| Crystal | Symmetry | Case | Theory | Remark | Mean electron effective mass [m_e] |
|---|---|---|---|---|---|
| In8TeSSe6 | No. 8 | -1.6% biaxial strain parallel to (100) | r2SCAN+D3(BJ) | - | 0.14 |
| Ag3NbS4 | No. 215 | - | PBEsol | doubtful | 1.34 |
| Au2ZnSiS4 | I-42m | at 2 GPa | r2SCAN | - | 0.16 |
| AgInPCl | No. 156 | - | revPBE | - | 0.11 |